DFT results

r2SCAN on HSE06 geometries gives a Re-on-Hf substitution (ReHf) in monoclinic HfO2 in #14 (charge +2, spin 1/2, about C1 symmetry, nucleus: Hf with 7 O at 2.03 to 2.24 Å, 3.43 Å from the atom with the most spin) a spin density integrated over the atom's Voronoi cell of 0.006 electrons.